Computed values

When an O atom (bonded to 2 In, 1 Ga and 1 Zn; 2.71 Å from the defect) at an O vacancy holding two H (charge +2; as one H on metal and a hydroxyl; the missing O was bonded to 3 In and 1 Zn; nearest metals Zn at 1.9 Å, In at 2.1 Å, In at 2.2 Å, In at 2.4 Å and In at 3.6 Å) in a-In–Ga–Zn–O with cation ratio In:Ga:Zn = 4:1:1 is calculated with LAK on r²SCAN geometries (remark: such values missed their lab check; a learned potential made the glass), the quadrupole coupling C_Q of ¹⁷O is -1.92 MHz.

We ran HSE06 on r²SCAN geometries on an O atom (bonded to 1 In, 1 Ga and 2 Zn; to 1 In, 1 Ga and 1 Zn without the defect; 3.58 Å from the defect) at an O vacancy holding one H (charge -1; as H on metal; the missing O was bonded to 2 In, 1 Ga and 1 Zn; nearest metals Zn at 1.7 Å, Ga at 1.7 Å, In at 2.0 Å, In at 2.3 Å and Zn at 3.2 Å) in amorphous InGaZnO4 (cooled at 3 K/ps) (remark: such values missed their lab check; a learned potential made the glass; it may ionize in a larger cell; metals trap two of the electrons, and in HSE06 such forms are almost never as stable as charge +1) and found that its quadrupole coupling C_Q of ¹⁷O is -2.33 MHz.

When an O atom (bonded to 3 In and 1 Zn; to 2 In and 1 Zn without the defect; 3.86 Å from the defect) at an O vacancy (charge 0; the missing O was bonded to 2 In and 1 Zn; nearest metals In at 1.7 Å, Zn at 1.7 Å, In at 1.8 Å, Zn at 3.4 Å and Zn at 3.5 Å) in amorphous In-Zn-O with In:Zn = 1:1 is calculated with LAK on r²SCAN geometries (remark: such values missed their lab check; a learned potential made the glass), the quadrupole coupling C_Q of ¹⁷O is 3.87 MHz.

We ran r²SCAN with semicore states on an O atom (bonded to 2 Ga and 2 Zn at 1.86 to 2.23 Å) in amorphous Ga-Zn-O with Ga:Zn = 1:1 (defect-free, melt-quenched sample 1) (remark: such values missed their lab check; a learned potential made the glass) and found that its quadrupole coupling C_Q of ¹⁷O is 4.33 MHz.

We ran HSE06 on r²SCAN geometries on an O atom (bonded to 2 Ga and 1 Zn; 3.83 Å from the defect) at an O vacancy holding one H (charge -1; as H on metal; the missing O was bonded to 1 In, 1 Ga and 1 Zn; nearest metals In at 2.0 Å, Zn at 2.1 Å, Ga at 2.6 Å, Ga at 3.2 Å and Zn at 3.5 Å) in a-In–Ga–Zn–O with cation ratio In:Ga:Zn = 1:2:1 (remark: such values missed their lab check; a learned potential made the glass; metals trap two of the electrons, and in HSE06 such forms are almost never as stable as charge +1; includes a lasting rearrangement of the glass) and found that its quadrupole coupling C_Q of ¹⁷O is 5.71 MHz.

We ran HSE06 on r²SCAN geometries on an O atom (bonded to 2 In and 2 Zn; 2.89 Å from the defect) at interstitial H (charge -1; as a hydroxyl; nearest metals Zn at 2.5 Å, Zn at 2.5 Å, Zn at 2.7 Å, In at 2.9 Å and Zn at 3.1 Å) in amorphous In-Zn-O with In:Zn = 1:2 (remark: such values missed their lab check; a learned potential made the glass; it may ionize in a larger cell; metals trap two of the electrons, and in HSE06 such forms are almost never as stable as charge +1; includes a lasting rearrangement of the glass) and found that its quadrupole coupling C_Q of ¹⁷O is -0.76 MHz.

When an O atom (bonded to 2 Ga and 1 Zn; 3.35 Å from the defect) at an O vacancy holding two H (charge +2; as one H on metal and a hydroxyl; the missing O was bonded to 2 In, 1 Ga and 1 Zn; nearest metals Ga at 1.9 Å, Zn at 2.4 Å, In at 2.7 Å, In at 3.0 Å and In at 3.7 Å) in a-In–Ga–Zn–O with cation ratio In:Ga:Zn = 3:2:1 is calculated with LAK on r²SCAN geometries (remark: such values missed their lab check; a learned potential made the glass), the quadrupole coupling C_Q of ¹⁷O is 2.90 MHz.

When an O atom (bonded to 2 In and 1 Ga; 2.02 Å from the defect) at an O vacancy (charge +2; the missing O was bonded to 4 In; nearest metals In at 2.1 Å, In at 2.2 Å, In at 2.5 Å, In at 2.7 Å and Ga at 3.7 Å) in amorphous In-Ga-O with In:Ga = 1:1 is calculated with HSE06 on r²SCAN geometries (remark: such values missed their lab check; a learned potential made the glass), the quadrupole coupling C_Q of ¹⁷O is 6.16 MHz.